DFT results

| compound | symmetry | method | elastic constant C33 [GPa] | elastic constant C44 [GPa] | Poisson's ratio (Hill average) | longitudinal speed of sound in a polycrystal [km/s] | transverse speed of sound in a polycrystal [km/s] | elastic Debye temperature [K] |
|---|---|---|---|---|---|---|---|---|
| trigonal Ga2SrYZn2 | No. 164 | GGA-PBEsol | 75.90 | 32.81 | 0.206 | 4.451 | 2.708 | 319.5 |
| trigonal C2P2Ti3V | No. 156 | GGA-PBEsol | 384.7 | 203.5 | 0.258 | 8.695 | 4.965 | 720.9 |